{"compound": "wurtzite gallium nitride", "space_group": "P6_3mc", "system": "molybdenum in an interstitial position, charge +2, spin 1, about Cs symmetry, nucleus: Ga with 4 N at 1.94 to 1.96 Å, 3.68 Å from the atom with the most spin, mean of 2 alike", "method": "PBEsol on HSE06 geometries", "remark": "the isotropic part lacks core polarization", "⁶⁹Ga isotropic hyperfine coupling [MHz]": 37.2, "dipolar hyperfine coupling T(⁶⁹Ga) (A∥ = A_iso + 2T) [MHz]": 1.97}
{"compound": "β-Ga2O3", "space_group": "C2/m", "system": "Pb on Ga's site, charge 0, spin 1/2, on the Ga site with 6 O at a mean 2.00 Å, about Cs symmetry, nucleus: Ga with 6 O at 1.92 to 2.10 Å, 5.49 Å from the atom with the most spin, mean of 2 alike", "method": "PBEsol on HSE06 geometries", "remark": "this charge is never the stable one; the isotropic part lacks core polarization", "⁶⁹Ga isotropic hyperfine coupling [MHz]": 27.5, "dipolar hyperfine coupling T(⁶⁹Ga) (A∥ = A_iso + 2T) [MHz]": 0.17}
{"compound": "zinc-blende gallium arsenide", "space_group": "F-43m", "system": "gallium on the arsenic site adjacent to a missing arsenic atom, charge +2, spin 1/2, about Cs symmetry, nucleus: Ga with 4 Ga at 2.35 to 2.46 Å, part of the defect and with the most spin", "method": "DFT-HSE06", "remark": "probably depends on the cell's size; the isotropic part lacks core polarization", "⁶⁹Ga isotropic hyperfine coupling [MHz]": -102, "dipolar hyperfine coupling T(⁶⁹Ga) (A∥ = A_iso + 2T) [MHz]": 78.9}
{"compound": "monoclinic zirconia", "space_group": "P2_1/c", "system": "gallium replacing zirconium adjacent to germanium replacing zirconium, charge 0, spin 1/2, about C1 symmetry, nucleus: Ga with 4 O at 1.89 to 1.94 Å, part of the defect, 2.46 Å from the atom with the most spin", "method": "DFT-HSE06", "remark": "a lower, rearranged state exists; the isotropic part lacks core polarization", "⁶⁹Ga isotropic hyperfine coupling [MHz]": -68.3, "dipolar hyperfine coupling T(⁶⁹Ga) (A∥ = A_iso + 2T) [MHz]": -1.81}